Simulation summary

formula, symmetry, system, functional, result
Ba5Ta4O15, P-3m1, (0001) surface, DFT-r2SCAN, ionization potential 4.97 eV
TiTa2O6, P42/mnm, -, DFT-r2SCAN, energy of formation -3.05 eV per atom
K2LiMnH6, Fm-3m, -, DFT-r2SCAN, volume 12.3 Å³ per atom
(211) Co2GaAl surface, Fm-3m, -, DFT-r2SCAN, surface energy 2.31 J/m²